{"formula": "Sb2Ga2Al3As7", "sg": "#160", "xc": "GFN1-xTB (tight binding)", "atomic volume [Å³/atom]": 24.3}
{"formula": "Pt6CuSb", "sg": "#225", "xc": "vdW-DF-C09", "atomic volume [Å³/atom]": 15.5}